Simulation summary

crystal	space group	theory	result
Rb3Mn2Cl7	I4/mmm	r2SCAN+U+rVV10	Rb 4p orbital occupancy per atom 6.0; VBM-referenced center of mass of the occupied Rb 4p partial DOS -9.12 eV; Mn 3d orbital occupancy per atom 5.2; VBM-referenced center of mass of the occupied Mn 3d partial DOS -2.50 eV; Cl 3p orbital occupancy per atom 5.7; VBM-referenced center of mass of the occupied Cl 3p partial DOS -1.85 eV
RuTe2O6	No. 14	r2SCAN meta-GGA	O 2p orbital occupancy per atom 4.9; VBM-referenced center of mass of the occupied O 2p partial DOS -4.11 eV
Y2TiZnAs2O2	P-4m2	r2SCAN meta-GGA	As 4s orbital occupancy per atom 1.6; centre of gravity of the occupied As 4s states with respect to the Fermi energy -11.98 eV; As 4p orbital occupancy per atom 4.1; centre of gravity of the occupied As 4p states with respect to the Fermi energy -3.75 eV; O 2p orbital occupancy per atom 4.9; centre of gravity of the occupied O 2p states with respect to the Fermi energy -5.09 eV
C14H10CoN8O2	No. 12	r2SCAN+rVV10	Co 3d orbital occupancy per atom 7.2; VBM-referenced center of mass of the occupied Co 3d partial DOS -1.90 eV; C 2p orbital occupancy per atom 2.4; VBM-referenced center of mass of the occupied C 2p partial DOS -5.62 eV; O 2p orbital occupancy per atom 4.5; VBM-referenced center of mass of the occupied O 2p partial DOS -3.83 eV
NiAgSb4	P21/c	r2SCAN meta-GGA	Sb 5p orbital occupancy per atom 3.3; centre of gravity of the occupied Sb 5p states with respect to the Fermi energy -3.14 eV
LaAg4In	F-43m	r2SCAN meta-GGA	La 5d orbital occupancy per atom 2.3; VBM-referenced center of mass of the occupied La 5d partial DOS -2.67 eV; La 4f orbital occupancy per atom 0.2; VBM-referenced center of mass of the occupied La 4f partial DOS -1.70 eV; Ag 4d orbital occupancy per atom 9.8; VBM-referenced center of mass of the occupied Ag 4d partial DOS -4.97 eV
C11H12Cl2N2OS	No. 2	r2SCAN+rVV10	N 2p orbital occupancy per atom 3.7; VBM-referenced center of mass of the occupied N 2p partial DOS -6.22 eV; S 3p orbital occupancy per atom 4.4; VBM-referenced center of mass of the occupied S 3p partial DOS -1.25 eV; Cl 3p orbital occupancy per atom 5.0; VBM-referenced center of mass of the occupied Cl 3p partial DOS -3.44 eV
Zn3Mg9Sr	No. 12	r2SCAN meta-GGA	Zn 3d orbital occupancy per atom 10; centre of gravity of the occupied Zn 3d states with respect to the Fermi energy -7.45 eV